First-principles data

fluorinated (111) surface of cubic bixbyite In2O3, 3.4 F atoms/nm², reaction In* + 3 F* + HI(g) → In vacancy + InF2I(g) + HF(g) at a top In atom (originally bonded to 3 O and 3 F), 1.78 nm² cell | RPBE//r²SCAN+rVV10 (remark: r2SCAN+rVV10 missed its lab check on which materials etch) | overall reaction energy per removed atom: 2.89 eV
an isolated pair of neutral K and Hg atoms, lowest electronic state found, relative to the separate atoms | scalar-relativistic PBE0 (remark: not checked against measurements) | interatomic potential at 1.3 Å: 51.87 eV | interatomic potential at 1.4 Å: 36.03 eV | interatomic potential at 1.5 Å: 25.38 eV | interatomic potential at 1.6 Å: 18.14 eV | interatomic potential at 1.8 Å: 9.669 eV | interatomic potential at 2 Å: 5.398 eV
InGaZnO4 (space group P2/m), Au on Ga's site, with its cations ordered, in its lowest form at each charge | HSE06 hybrid DFT (remark: the supercell may bias an open shell's anisotropy; not checked against measurements) | E_f(strained) − E_f(unstrained) for q = +1 at EF = E_VBM, hydrostatic ΔV/V0 = -1.5%: 154 meV | E_f(strained) − E_f(unstrained) for q = +1 at EF = E_VBM, hydrostatic ΔV/V0 = +1.5%: -154 meV | ΔE_form (-2% biaxial strain, (001) plane, q = +1, EF at VBM): 126 meV | ΔE_form (+2% biaxial strain, (001) plane, q = +1, EF at VBM): -107 meV | ΔEf (q = +1, EF = E_VBM) at -1% strain under uniaxial stress along [100]: -28 meV | ΔEf (q = +1, EF = E_VBM) at +1% strain under uniaxial stress along [100]: 26 meV
N-doped amorphous In-Zn-O (one N_O, In:Zn = 2:1), at an O site originally bonded to In at 2.13 Å, In at 2.17 Å, In at 2.18 Å, In at 2.24 Å, Fermi level at the conduction band minimum, against ½N2 and ½O2 | HSE06 (relaxed in HSE06) (remark: a learned potential made the glass; not checked against measurements, and a related check on crystals missed; one site in one model; the glass itself moved as HSE06 relaxed it) | formation energy in charge state +1: 4.81 eV | formation energy in charge state 0: 4.89 eV | formation energy in charge state -1: 4.44 eV
amorphous mixed oxide of indium, gallium and zinc in the atomic proportions 3:1:2, O atom (neighbours Ga at 1.85 Å (which has 5 O), Zn at 1.97 Å (4 O), Zn at 2.02 Å (4 O), In at 2.25 Å (4 O); 2.87 Å from the defect) at an O vacancy (charge 0; the missing O was bonded to 2 In and 1 Ga; nearest metals In at 1.5 Å, In at 1.6 Å, Ga at 2.9 Å, Ga at 3.1 Å and In at 3.4 Å), 1 eV broadening, energy scale calibrated to ZnO's measured peak | r²SCAN with a full core hole (remark: not checked against measurements; a learned potential made the glass; it may ionize in a larger cell; includes a lasting rearrangement of the glass) | X-ray absorption cross-section σ at O K-edge peak 1 of 3: 0.94 Mb | oxygen K-edge photoabsorption cross section at peak 2 of 3: 0.62 Mb | O K-edge absorption cross section at the 3rd of 3 peaks: 0.62 Mb
the reaction SiF3* → SiF2* + F* on Ru(0001) | optB88-vdW//rev-vdW-DF2 (remark: the same calculation in rev-vdW-DF2 missed its lab check) | transition-state energy relative to the adsorbed reactant: 1.12 eV
Ta2CrB2 (space group #127), r2SCAN structure | r²SCAN+SOC | mean Fermi velocity vF: 3.40 ×10⁵ m/s
Hf,C-codoped wurtzite Al0.75Sc0.25N with 4.17% of the cation sites occupied by Hf and 4.17% of the anion sites by C, stress-free, one quasi-random Al34Sc12Hf2C2N46 cell | r2SCAN meta-GGA | ε11^S (static, ⊥ c): 9.39 | static dielectric constant along c at fixed strain: 13.64
ZnEt2 adsorbed on hydroxylated anatase TiO2(001), with 4.7 terminal OH per nm², coverage 0.78 per nm², intact | r²SCAN+rVV10 (remark: the real surface's reconstruction is left out) | shortest bond from adsorbate Zn to surface O: 2.51 angstrom | maximum adsorption-induced Zn–C bond length change: 0.028 angstrom
Si, vanadium in an interstitial position, charge 0, spin 5/2, about Td symmetry, nucleus: Si with 4 Si at 2.31 to 2.35 Å, 4.8 Å from the atom with the most spin, mean of 4 alike | HSE06 hybrid DFT (remark: the ground state is unsure) | Voronoi atomic spin population ρ: 0.018 electrons | atomic s spin population ρs (PAW sphere): 0.001 electrons | p-orbital spin population in the atom's PAW sphere: -0.006 electrons | d-orbital spin population in the atom's PAW sphere: 0.005 electrons
methyl-terminated OSG (SiCOH) with Me/Si ≈ 0.33 (Si30C10O55H30 cell), reaction Si-O + HCl → Si-Cl + H-O of one molecule with one Si-O bond, at one 1.65 Å bond picked for a low transition state, with the attacked Si bonded to 3 O and 1 C, and the leaving O to 2 Si at an angle of 122° to the bond | r²SCAN+rVV10 (remark: this method missed its lab check on reaction energies; the glass is a bond-switching model) | reaction Gibbs energy at 25 °C and 1 bar partial pressure of each gas: 0.72 eV | reaction Gibbs energy at 400 °C and 1 bar partial pressure of each gas: 1.26 eV | reaction Gibbs energy at 900 °C and 1 bar partial pressure of each gas: 1.94 eV
Mo3Al (space group #223), atomic site-swapping disorder, long-range order parameter 0.50, where 1 is ordered and 0 random, atoms at rest, averaged over directions | r²SCAN + Kubo-Greenwood on PBEsol geometries (remark: not checked against measurements) | residual resistivity ρ0: 109 μΩ-cm